DFT results

Compound & Symmetry & Functional & Remark & Result \\
\hline
Rb$_3$PuO$_4$ & P2/c & r2SCAN+U & - & J$_s$ 0.22 T \\
ordered Sr$_{1.5}$Ca$_{0.5}$NiWO$_6$ & P1 & r2SCAN+U & - & C$_{44}$ 84.7 GPa; C$_{55}$ 82.2 GPa; C$_{66}$ 65.5 GPa; C$_{14}$ 0.5 GPa; C$_{15}$ 1.6 GPa; C$_{16}$ 1.2 GPa \\
Sc$_4$SnBiO & Cmcm & r2SCAN & - & J$_s$ 0.008 T; spin polarization P at the Fermi energy 1 % \\
Rb2TlYF6 & P21/c & r2SCAN & - & Rb 4p electron count per atom (filled states) 6.0; mean energy of the filled rubidium 4p states measured from the valence band edge -8.37 eV; Tl 6s electron count per atom (filled states) 1.9; mean energy of the filled thallium 6s states measured from the valence band edge -1.88 eV; Tl 6p electron count per atom (filled states) 0.4; mean energy of the filled thallium 6p states measured from the valence band edge -2.82 eV \\
KTlTiO$_3$ & C2/c & r2SCAN & - & E$_{form}$ -2.31 eV per atom \\
Cs$_2$LiScI$_6$ & P-3m1 & r2SCAN+rVV10 & - & C$_{11}$ 30.2 GPa; C$_{12}$ 9.8 GPa; C$_{13}$ 4.4 GPa; C$_{33}$ 31.1 GPa; C$_{44}$ 1.6 GPa; C$_{14}$ 0.4 GPa \\
Y$_2$Cu$_2$Si & C2/c & r2SCAN & - & DOS at the Fermi level 0.59 per eV per atom \\
Ca$_3$Ag$_2$AuIn$_3$ & P-62m & r2SCAN & metallic, and in good metals electrons carry most of the heat & bulk/shear modulus ratio 3.19; longitudinal acoustic velocity 3.39 km s⁻¹; transverse elastic wave velocity v$_t$ 1.59 km s⁻¹; average acoustic velocity 1.79 km s⁻¹; θ$_D$ 185 K; minimal lattice thermal conductivity (k$_{min}$) 0.44 W/mK \\
K$_2$Li$_2$HfS$_4$ & C2/m & r2SCAN & - & EFG tensor eigenvalue V$_{zz}$ for K -1.26 ×10²¹ V/m²; EFG asymmetry parameter η at the K site 0.14; K NQCC (absolute value) 1.84 MHz; highest K NQR frequency 0.923 MHz; EFG tensor eigenvalue V$_{zz}$ for Li -0.035 ×10²¹ V/m²; EFG asymmetry parameter η at the Li site 0.77 \\
Sc$_4$Ni$_2$Zn & R-3m & r2SCAN & - & closest Sc–Ni contact distance 2.68 Å; closest Sc–Zn contact distance 2.81 Å \\
KNa2NiO2 & I4/mmm & r2SCAN & - & Na NQCC (absolute value) 6.53 MHz; highest Na NQR frequency 3.29 MHz; EFG tensor eigenvalue V$_{zz}$ for Ni 17.1 ×10²¹ V/m²; EFG asymmetry parameter η at the Ni site 0.96; Ni NQCC (absolute value) 66.9 MHz; highest Ni NQR frequency 38.3 MHz \\
CaCo$_6$Sb$_4$ & P-6m2 & r2SCAN & - & E$_{form}$ -0.01 eV per atom \\
NaLi$_2$AsSe$_4$ & I-42m & r2SCAN+rVV10 & - & E$_{form}$ -0.84 eV per atom \\
LaPuH$_2$I$_4$ & P-6m2 & r2SCAN+rVV10 & - & Bader partial charge averaged over La sites 1.80 e; Bader partial charge averaged over Pu sites 1.73 e; Bader partial charge averaged over H sites -0.60 e; Bader partial charge averaged over I sites -0.58 e \\
La$_4$Os$_6$O$_{19}$ & I23 & r2SCAN & - & closest Os–O contact distance 1.96 Å; closest La–O contact distance 2.50 Å \\
ScMn$_2$Pd$_8$ & C2/m & r2SCAN & - & average volume per atom 15.2 Å^3/atom \\